{"formula": "baddeleyite (zirconia)", "case": "H_i–Al_Zr center, charge -1, spin 1/2, about C1 symmetry, nucleus: Zr with 7 O at 2.08 to 2.25 Å, 3.31 Å from the atom with the most spin", "xc": "DD-PBE0 on HSE06 geometries", "remark": "not checked against measurements; this charge is never the stable one", "quadrupole interaction constant eQV_zz/h for zirconium-91 [MHz]": -17.4}